Q: What does r²SCAN+rVV10 give for a freestanding HfO2 membrane with (-111) faces and 6 cation layers, derived from the monoclinic P21/c polymorph (bare, doped with 1 Al for Hf and 1 F for O per 44 Å² cell, dopants in the middle layers) (remark: not checked against measurements)?
A: The mean effective coordination number of Al is 5.9, the mean bond length of Al is 1.946 Å, the mean Bader charge of Al is 2.53 e, the mean number of cations bound to F is 3, the mean bond length of F is 2.130 Å and the mean Bader charge of F is -0.84 e.

Task: estimate the r²SCAN+rVV10 result for a freestanding ZrO2 membrane with (100) faces and 6 cation layers, derived from the polar oIII polymorph (Pca2_1) (Al-doped in the second cation plane, 2 Zr replaced and 1 O removed per 1×2 cell of 51 Å², no adsorbates, polar axis c) (remark: not checked against measurements; the doped film is only metastable).
Answer: mean effective coordination number of Al 4.0, mean bond length of Al 1.783 Å, mean Bader charge of Al 2.48 e, shortest distance from Al to Al 4.65 Å, shortest distance from Al to O vacancy 2.99 Å and mean change in the bond vectors far from the dopants 0.03 Å